First-principles data

1. Mg₄Nb₂O₉ (space group P6₃/m, No. 176): evGW0@PBEsol calculated energy band gap 6.53 eV
2. Mg₂HgZnSeTe₃ (space group P1, No. 1): r2SCAN meta-GGA calculated energy band gap 1.28 eV
3. TaW₂Mo₁₃ (space group P4/mmm, No. 123): LDA (VWN) calculated energy band gap 0.00 eV
4. W₄S₄Te₃Se (space group Cm, No. 8), -1.6% uniaxial strain along [010]: HSE06+D3(BJ) calculated energy band gap 0.30 eV
5. BaPbSn₂O₆ (space group Amm2, No. 38), +0.5% biaxial strain in the (001) plane: HSE06@PBE calculated energy band gap 2.27 eV
6. Pt2Ni3Al5 (space group C2/m), +1.5% biaxial strain in the (001) plane: r2SCAN meta-GGA calculated energy band gap 0.00 eV
7. Hf₃GeO₈ (space group I-42m, No. 121): HSE06 hybrid DFT calculated energy band gap 6.37 eV
8. Ta₅Rh (space group Cmmm, No. 65), +3% uniaxial strain along [100], other dimensions held: r2SCAN meta-GGA calculated energy band gap 0.00 eV